DFT results

DFT (r2SCAN) predicts that TaCoCuAl4 in P4/mmm has a calculated bandgap energy of 0.00 eV.